First-principles data

r2SCAN+D3(BJ)-ATM gives HfZrGeTiO8 in I-4 a formation energy of -3.12 eV per atom.
SevenNet-0 (machine-learned potential) gives NiAl (nickel monoaluminide) in C2/m a formation energy of -0.53 eV per atom. In the lab, NiAl (B2, Pm-3m) shows a formation enthalpy of -120 kJ/mol, or -0.61 eV/atom.
r2SCAN predicts that TiMo3N2 in Imm2 (remark: doubtful: it includes the strain energy of another functional's geometry) has a formation energy of -0.66 eV per atom.
WC predicts that phenacite-type germanium(IV) nitride (remark: doubtful: it includes the strain energy of another functional's geometry) has a formation energy of -0.19 eV per atom. In experiments on Ge3N4 (phase not stated), the formation enthalpy is -15.1 kcal/mol (298 K).
PET-MAD-S 1.6 (machine-learned potential) gives Ti2AlC MAX phase a formation energy of -0.83 eV per atom.
PBE predicts that Al3PAs2 in Cm has a formation energy of -0.53 eV per atom.
PET-MAD-S 1.6 (machine-learned potential) predicts that TiGeSi in P21/c has a formation energy of -0.45 eV per atom.
PBEsol predicts that Tl4Se3S in Fmm2 has a formation energy of -0.24 eV per atom.
PBE gives alpha-quartz SiO2 in P3221 (remark: doubtful: it includes the strain energy of another functional's geometry) a formation energy of -2.68 eV per atom. When it is measured, the formation enthalpy is -910.9 kJ/mol (low quartz (α-quartz), 298 K).
PBEsol predicts that Co2HfSi2 in I4/mmm has a formation energy of -0.82 eV per atom.
r2SCAN predicts that CdSnTe3 in R3m (remark: doubtful: it includes the strain energy of another functional's geometry) has a formation energy of -0.21 eV per atom.
PET-OMat-S (machine-learned potential) gives In7P2As5 in R3m a formation energy of -0.23 eV per atom.